Computed values

When monoclinic Ni10Co5OsTe32 (nickel cobalt osmium telluride) (C2/m) is calculated with DFT-r2SCAN, the volume is 23.6 Å^3/atom.